[HSE06] w-AlN, (Zn_Al + C_N) complex, charge -1, spin 1/2, about C3v symmetry, nucleus: Al with 4 N at 1.86 to 1.90 Å, 4.89 Å from the atom with the most spin, mean of 3 alike: quadrupole coupling eQVzz/h of ²⁷Al = -1.75 MHz, field-gradient asymmetry η = 0.35, net spin on the atom (in its Voronoi cell) = 0.003 electrons, net p spin on the atom (in its PAW sphere) = 0.001 electrons, net d spin on the atom (in its PAW sphere) = 0.001 electrons
[r²SCAN on HSE06 geometries] alpha-Al2O3 (space group R-3c), Ta on Al's site, charge +1, spin 1/2, about C1 symmetry, nucleus: Al with 6 O at 1.84 to 1.99 Å, 3.54 Å from the atom with the most spin: quadrupole coupling eQVzz/h of ²⁷Al = -3.34 MHz, net spin on the atom (in its Voronoi cell) = 0.006 electrons